Computed values

[DFT (LDA)] Mo3Ir3Ge2Si in No. 174: average volume per atom = 14.5 Å3/atom
[DFT (LDA)] Pt3Hg in No. 221, -0.8% biaxial strain in the (111) plane: average volume per atom = 15.6 Å3/atom
[DFT-PBEsol] SnSi5C6 in No. 8, +2.4% biaxial strain in the (001) plane: average volume per atom = 11.5 Å3/atom
[DFT-r2SCAN] TiW in No. 65: average volume per atom = 16.0 Å3/atom
[PET-OMat-S (machine-learned potential)] TaNb3Co8 in R3m, +1% biaxial strain in the (0001) plane: average volume per atom = 12.8 Å3/atom
[MACE-MPA-0 (machine-learned potential)] TiRuO4 in No. 14, at 10 GPa: average volume per atom = 9.6 Å3/atom
[MACE-MPA-0 (machine-learned potential)] InGa5N4As2 in Cm, +1.5% uniaxial strain along [010]: average volume per atom = 15.9 Å3/atom
[DFT-PBE] Cd2SSe in P-4m2, +2% uniaxial strain along [100]: average volume per atom = 28.1 Å3/atom